## amorphous HfO2 with 6.7 OH per nm², surface Hf atom (bonded to 6 O, and to S of the adsorbate; 3.3 Å below the adsorbate-free surface's top heavy atom) beside intact adsorbed BuSH, coverage 0.84 per nm²
HSE06 ΔSCF on r²SCAN+rVV10 geometries results
remark: its lab check passed, but had no case like this; one small patch, and a learned potential made the glass; its calibration, in a metal, may not carry over; less sure for a transition metal in a compound
core-level Hf 4f7/2 binding energy (from the vacuum level of the adsorbate-free surface, calibrated to one measured line): 20.72 eV